Computed values

- Cu (space group Fm3̄m, No. 225), Nb_Cu at the (111) intrinsic stacking fault: r2SCAN meta-GGA (remark: this method missed its lab check) Δγ per 1% of sites (dilute random solution estimate) 0.4 mJ/m²
- Hf (space group P6₃/mmc, No. 194), Ti substituting for Hf at the I2 intrinsic stacking fault on (0001): r2SCAN meta-GGA (remark: this method missed its lab check) Δγ per 1% of sites (dilute random solution estimate) -0.6 mJ/m²
- Pt (space group Fm3̄m, No. 225), Sb_Pt at the (111) intrinsic stacking fault: r2SCAN meta-GGA (remark: this method missed its lab check) Δγ per 1% of sites (dilute random solution estimate) -9.3 mJ/m²
- Al (space group Fm3̄m, No. 225), Y substituting for Al at the (111) coherent twin boundary: r2SCAN (VASP) (remark: this method missed its lab check; the reference site may not be converged; no larger than its uncertainty) Δγ per 1% of sites (dilute random solution estimate) -4.9 mJ/m²